Computed values

formula  system  method  remark  relative Gibbs energy of the pre-reactive complex (25 °C, separated reactants as zero) [kJ/mol]  Gibbs free energy of the first transition state (Si-O bond formation and H transfer) relative to the separated reactants at 25 °C [kJ/mol]  Gibbs free energy at 25 °C of adduct intermediate Int1 referenced to the infinitely separated reactants [kJ/mol]  Gibbs free energy change from the separated reactants to the second intermediate, an adduct, at 25 °C [kJ/mol]  G_rel of transition state 2 (H transfer and Si–O bond rupture, 25 °C, zero at the isolated reactants) [kJ/mol]  ΔG(separated reactants → product complex) at 25 °C [kJ/mol]
aqueous cleavage of the Si-O bond of Si(OCH3)2(CH2OC(O)(CH2CH2CH3))-OCH3 by acid hydrolysis with H3O⁺  3 further explicit waters, etchant at 1 mol/L, associative path  PBE0-D3(BJ)/SMD//B3LYP-D4  this method missed its lab check; probably too high, as the hydronium must stay beside the bond  16.1  64.7  62.7  62.1  69.8  23.8